{"formula": "Cs2CaClI3", "sg": "Immm", "case": "(010) surface, 6.0 Å film", "xc": "HSE06", "valence band maximum below the vacuum level [eV]": 6.46}
{"formula": "Na₈SbSe₇", "sg": "Cm, No. 8", "case": "well-separated dopants", "xc": "HSE06", "calculated E_gap (HOMO-LUMO) [eV]": 0.041}